DFT results

crystal	symmetry	case	method	result
ordered Sn0.5Si0.5O2	Cmmm, no. 65	+1.2% biaxial strain in the (010) plane	HSEsol	computed minimum vertical band gap 3.638 eV
Ca4PSbO	I4mm, no. 107	-0.8% biaxial strain in the (001) plane	PBEsol	strain perpendicular to the (001) plane 0.477 %
cuprite-type silver oxide	-	-	WC	lowest zone-centre optic mode frequency (negative when imaginary) 34.51 cm^-1
In4BP3Sb2	R3m, no. 160	-	vdW-DF2	E_form 0.2 eV per atom